crystal & space group & theory & calcium 3d density of states at the Fermi energy per eV per calcium atom & lanthanum 5d density of states at the Fermi energy per eV per lanthanum atom & lanthanum 4f density of states at the Fermi energy per eV per lanthanum atom & nitrogen 2p density of states at the Fermi energy per eV per nitrogen atom \\
\hline
CaLa5N6 & C2/m & r²SCAN & 0.045 & 0.050 & 0.023 & 0.34 \\